Mg₅Zn₃O₈ (R-3m), Cu_Mg center (site 2 of 3), 6.67% Cu by HSE06 => lattice constant a 2.987 Å, lattice constant c 58.65 Å, change in volume per atom 0.082 %
KTl₂F₇ (Cmmm) by PET-MAD-S 1.6 (machine-learned potential) => formation energy -2.3 eV/atom
ScZr4N4 (I4/m), (001) surface, 6.8 Å film by r2SCAN => work function 2.4 eV
TiAgCu₄ (F-43m), Au_Cu center, 1 in 16 by MS-PBEl (remark: doubtful: it includes the strain energy of another functional's geometry) => substitution energy -0.1 eV
ZrMnP (Pnma) by HSE12 => density of states within about 0.4 eV of the Fermi level 0.425 states/eV per atom, spin polarisation near the Fermi level -14.97 %, largest spin moment on one atom 3.416 μB
Pb5SSe2Te2 (C2/m), (010) surface, 6.6 Å film by optPBE-vdW (remark: doubtful: it includes the strain energy of another functional's geometry) => surface energy 0.6 J/m2
IrZnIn2 (P63/mmc), (11-20) surface, 11.1 Å film by PBEsol => surface energy 1.1 J/m2
rutile-type IrO₂, neutral Hᵢ center, 24-atom cell, Ir-rich by SevenNet-0 (machine-learned potential) => formation energy -0.4 eV
A15 V₃Pt (Pm-3n) by PBEsol => Poisson's ratio (Hill average) 0.307, longitudinal speed of sound in a polycrystal 5.958 km/s, transverse speed of sound in a polycrystal 3.142 km/s, elastic Debye temperature 439.9 K
In₄Ga₃P₂As₅ (R3m), neutral V_As center (site 1 of 5), 42-atom cell by HSE06 => calculated gap between filled and empty levels 0.000 eV
Hf₃Ti₂In, (010) slab, about 13 Å thick ({110} on the underlying tetragonal axes), with Al for the outermost Ti by PBEsol => density of states within about 0.2 eV of the Fermi level 1.304 states/eV per atom
CsF2 (I4/mmm) by PBEsol => volume 20 Å³/atom